Computed values

Formula; Space group; System; Theory; Result; measured
VCaP2O7; #2; -; r2SCAN+U; "G 49 GPa; elastic modulus (E) 122 GPa"; -
Fe2NiO4; #91; temperature: 300, grain: 20; Boltzmann equation in r2SCAN+U; "average phonon linewidth-to-frequency ratio at 300 K from the Boltzmann transport equation with r2SCAN+U 1.20 %; κ_C/(κ_P + κ_C) at T = 300 K (r2SCAN+U phonon BTE) 2.56 %"; -
Sn3S4; C2/m; -; HSE06 with spin-orbit coupling where it matters, at 300 K; "hole density-of-states effective mass (HSE06) 0.54 m₀; conduction-band DOS effective mass from HSE06 0.34 m₀"; -
Zn2CdCa2S5; #119; -; r2SCAN meta-GGA; "calculated density 3.24 g/cm3; E_compound − E_competing phases 190 meV/atom; E_coh 3.63 eV atom⁻¹"; -
zinc blende ZnO; -; -; r2SCAN's bands fitted to HSE06's (with spin-orbit coupling); HSE06+SOC band gap of the bands used 2.36 eV; -
Al2O3; #12; temperature: 300; Boltzmann equation in PET-MAD, on a structure that the potential relaxed and DFT didn't; "average phonon thermal conductivity at 300 K from Boltzmann transport with an ML potential 36.17 W/(m·K); maximum directional lattice thermal conductivity κ_lat at T = 300 K (BTE with MLIP force constants) 45.47 W/(m·K); lattice thermal conductivity along the least conductive direction at 300 K (BTE, machine-learned potential) 25.67 W/(m·K); lattice thermal conductivity anisotropy ratio κ_max/κ_min at 300 K (BTE, machine-learned potential) 1.77; κ_L,avg (300 K, isotopically pure, BTE, MLIP) 36.23 W/(m·K); mode-averaged relative phonon linewidth ⟨Γ/ω⟩ (MLFF + BTE, 300 K) 0.70 %"; Al2O3 (phase not stated): thermal conductivity 0.29 W/(cm K) (ceramic, 293 K, 99% pure)
CuIrSr2; #160; -; the Boltzmann equation for a metal (r2SCAN, scaled by Ziman's formula, with PBEsol's spin-orbit correction); ρ_ph(77 K) from Ziman's formula (r2SCAN, with any SOC correction) 5.09 uOhm cm; -
In3Sr4Ge; #25; -; r2SCAN meta-GGA; K_0 32 GPa; -
NaCs2AsBr6(311); #225; -; r2SCAN+rVV10; E_surf 0.31 J/m²; -
AlSiCN; #156; temperature: 300; DFT (PBEsol); κ_lat,c (300 K, BTE, PBEsol) 218.40 W/(m·K); -
Ba2ZnTeO6; Fm-3m; temperature: 300; HSE06 hybrid DFT; c-axis κ_l at T = 300 K obtained by solving the BTE at the HSE06 level 3.76 W/(m·K); -
AlGeTe3; #162; -; HSE06+D3; calculated E_gap 1.35 eV; -